First-principles data

CsMgAuSe$_2$ (Cccm, no. 66) was studied in HSE06, where its theoretical minimum vertical gap between the valence and conduction bands equals 3.03 eV.
LuThTaO$_6$ (P$\bar{1}$, no. 2) was studied in r²SCAN, where its theoretical minimum vertical gap between the valence and conduction bands equals 4.52 eV.
Bi$_2$WO$_6$ (bismuth tungstate) (Aea2, no. 41) was studied in HSE06, where its theoretical minimum vertical gap between the valence and conduction bands equals 3.32 eV.
Within r2SCANh, Ac2SeF4 (R3m) is found to have a theoretical minimum vertical gap between the valence and conduction bands of 4.64 eV, a theoretical density of 7.85 g/cm³ and a ΔE vs. competing phases of 85 meV per atom.
Measurements on Bi2Se3 (tetradymite, R-3m) find a band gap of 0.27 eV (298 K). Bi$_2$Se$_3$ (bismuth(III) selenide) (C2/m, no. 12) was studied in HSE06, where its theoretical minimum vertical gap between the valence and conduction bands equals 0.96 eV.
In the lab, RhPSe (P213) shows a density of 7.26 g/cm³ (pyrite type, 298 K, ordered, X-ray density). RhPSe (P2$_1$3, no. 198) was studied in r2SCANh, where its theoretical minimum vertical gap between the valence and conduction bands equals 2.17 eV and its theoretical density equals 7.23 g/cm³.
Within HSE06, KMgVO$_4$ (potassium magnesium vanadate) (I$\bar{4}$, no. 82) is found to have a theoretical minimum vertical gap between the valence and conduction bands of 5.70 eV.
Ba2SnTe3 (P-3m1) was studied in HSE06, where its theoretical minimum vertical gap between the valence and conduction bands equals 1.95 eV.